At the r²SCAN level, the nitrogen impurity at a Σ13 (320)/[001] symmetric tilt grain boundary in face-centered cubic copper (interstitial, 4.34 solute atoms per nm²) shows a minimum N–Cu separation of 1.81 Å, a nitrogen solute charge by Bader partitioning of -1.25 e and a change in grain boundary normal expansion with respect to the clean boundary of 0.15 Å.